Calculated properties

LaYO2F2 (P4mm) by PBEsol (remark: doubtful: the cell and its end members may not have kept one structure) → mixing enthalpy with respect to P4/nmm YOF and P4/nmm LaOF 25.12 meV per atom